When gaseous Hf(NH2)3Cl is calculated with ωB97X-D3(BJ), the dipole moment is 2.83 D.
We ran HSE on a substitutional platinum impurity at the titanium site (PtTi) in rhombohedral TiBaO$_{3}$ and found that its distance from the Pt atom to its nearest neighbour, O (charge +4) is 1.88 Å, its displacement of the Pt atom from the lattice site (charge +4) is 0.18 Å, its distance from the Pt atom to its nearest neighbour, O (charge +2) is 1.88 Å, its displacement of the Pt atom from the lattice site (charge +2) is 0.20 Å, its distance from the Pt atom to its nearest neighbour, O (charge +1) is 1.94 Å and its displacement of the Pt atom from the lattice site (charge +1) is 0.19 Å.
We ran HSE on C on Al's site next to Si on Al's site in α-Al2O3 (space group R-3c) (charge +1, spin 1/2, about C3 symmetry, nucleus: O with 4 Al at 1.84 to 1.96 Å, 2.57 Å from the atom with the most spin, mean of 3 alike) and found that its principal ¹⁷O hyperfine value (smallest in size) is -3.96 MHz, its principal ¹⁷O hyperfine value (middle in size) is -4.14 MHz, its principal ¹⁷O hyperfine value (largest in size) is -12.3 MHz and its core-polarization part of the isotropic ¹⁷O hyperfine coupling is 1.73 MHz.
We ran r2SCAN+rVV10 on the reaction O(surface) + F2(g) → 2 F(surface) + 1/2 O2(g) on initially bare (110) surface of rutile SnO$_{2}$ after exchanging 1.6 oxygen atoms per square nanometer for 2 fluorine atoms apiece (1.29 nm² cell) (remark: not checked against measurements; sensitive to the slab's thickness) and found that its mean reaction energy (from zero up to this coverage) is -5.38 eV.
When interstitial N near the interface of SiO2 on Si3N4 (1.3 Å into the amorphous Si3N4 from interface 1, bonded to 1 N + 1 Si at charge +1, bonded to 1 N + 2 Si at charge -1) is calculated with HISS (remark: one site in one model; the same calculation in HSE06 missed its lab check), the transition level above valence band of amorphous Si3N4 (+1/0) is 1.03 eV and the transition level above valence band of amorphous Si3N4 (0/-1) is 3.22 eV.
When the ligand transfer F* + SiCl(CH3)3 → Cl* + SiF(CH3)3, which hands Cl to a top Hf atom (originally bonded to 5 F and 1 O) on a-HfO$_{2}$ with an areal fluorine density of 6.7×10¹⁴ cm⁻² (1.19 nm² cell) is calculated with transition-state theory on ωB97M-V//r2SCAN+rVV10 (remark: r2SCAN+rVV10 missed its lab check on barriers; one patch of a glass that a learned potential made; the barrier may be largely the molecule's release from another site; the surface is metastable, as it has a lower form), the log10 of the rate constant of crossing the barrier in s⁻¹ (from the adsorbed state, 150 °C) is 1.2, the log10 of the rate constant of crossing the barrier in s⁻¹ (from the adsorbed state, 250 °C) is 3.3 and the log10 of the rate constant of crossing the barrier in s⁻¹ (from the adsorbed state, 350 °C) is 4.8.
We ran detailed balance with unit sticking on r2SCAN+rVV10//rev-vdW-DF2 on CH$_{3}$Cl adsorbate on Ni$_{2}$Al$_{3}$(10$\bar{1}$1), Al-terminated (remark: the same calculation in rev-vdW-DF2 missed its lab check on binding energies) and found that its log10 of the desorption rate constant in s⁻¹ (200 °C) is 10.0, its log10 of the desorption rate constant in s⁻¹ (300 °C) is 10.7 and its log10 of the desorption rate constant in s⁻¹ (400 °C) is 11.2.
When near-surface O diffusion into the Si-terminated PtSi(011) slab (axes b < a < c, 1.3 O atoms/nm², from its most stable site on the surface to that up to 2.37 Å deep) is calculated with RPBE + harmonic transition-state theory on rescaled rev-vdW-DF2 geometries and vibrations (remark: not checked against measurements; metastable, as a structure with a displaced host atom lies lower; the saddle leads to a state with a displaced host atom), the log10 of the rate constant in s⁻¹ (200 °C) is -17.3, the log10 of the rate constant in s⁻¹ (300 °C) is -12.2 and the log10 of the rate constant in s⁻¹ (400 °C) is -8.6.
We ran r2SCAN+rVV10 on the band of the Si-O stretch of O bonded to Ir and Si (mixed with the rock of CH2 bonded to two C; 2 modes per cell) at the reacting site after the step O-H* + Ir(EtCp)(cod) → O-Ir(cod)* + EtCpH (cod = 1,5-cyclooctadiene) on hydroxylated α-cristobalite SiO$_{2}$(101) (single silanols, 4.9 OH/nm²) (1.6 nm² cell) (remark: such values missed their lab check in r2SCAN+rVV10; the product may have lower forms) and found that its harmonic wavenumber (intensity-weighted mean) is 1017 cm-1.
We ran r²SCAN on an O atom (bonded to 2 In and 1 Ga; 3.16 Å from the defect) at two interstitial H from a split H2 (charge 0; as one H on metal and a hydroxyl; the metals nearest to either H are Zn at 1.6 Å, Ga at 2.4 Å, Zn at 2.5 Å, Ga at 2.6 Å and Zn at 2.7 Å) in InGaZnO$_{4}$ in a low-density amorphous state at 5.53 g/cm³ (remark: not checked against measurements; a learned potential made the glass; with the core hole its sign may differ) and found that its initial-state O 1s binding-energy shift (relative to its element's mean in the defect-free film) is -0.22 eV and its initial-state O 1s binding-energy shift (relative to the same atom without the defect) is 0.17 eV.
We ran PBEsol ΔSCF on r2SCAN+rVV10 geometries on a surface Rh atom (bonded to 9 Rh, and to C of the adsorbate; 0.1 Å above the adsorbate-free surface's top heavy atom; one of 5 alike) beside intact adsorbed dicobalt hexacarbonyl tert-butylacetylene on bare Rh(111) (coverage 1.01 per nm²) (remark: its lab check passed, but had no case like this; partly dissociated, with a bond stretched by over 18%; at best metastable, as a reacted form is lower) and found that its core-level Rh 3d5/2 binding energy (from the Fermi level, calibrated to one measured line) is 307.20 eV and its core-level Rh 3d5/2 binding-energy shift (relative to the substrate's own line) is -0.02 eV.
When the reaction Ti(CH3)2Cp2* → Ti(CH3)Cp2* + CH3* on Si-terminated C54-TiSi2(111) precovered with 17.6 Ti per nm² (1.82 nm² cell) is calculated with harmonic transition-state theory on optB88-vdW//rev-vdW-DF2 (remark: the same calculation in rev-vdW-DF2 missed its lab check on clean surfaces' barriers; the program warned about an electronic state; it may split as it lands; a lower path, on which other bonds change too, may exist; only an estimate, as no saddle converged; may be too fast, as any rise to the separated fragments isn't counted), the log10 of the forward rate constant in s⁻¹ (200 °C) is 9.9, the log10 of the forward rate constant in s⁻¹ (300 °C) is 10.7 and the log10 of the forward rate constant in s⁻¹ (400 °C) is 11.2.